First-principles data

Crystal; Space group; System; Functional; V/N [Å3/atom]
TaW3Mo4 intermetallic; #47; +1.5% biaxial strain in the (100) plane; EAM (force field); 16.4